ScTiNi2Sn2 in R3m / r2SCAN / Im ε_inter at ħω = 0.5 eV 25 / Im ε_inter at ħω = 0.75 eV 8.0 / Im ε_inter at ħω = 1 eV 3.5 / Im ε_inter at ħω = 1.25 eV 4.6 / Im ε_inter at ħω = 1.5 eV 13 / Im ε_inter at ħω = 2 eV 20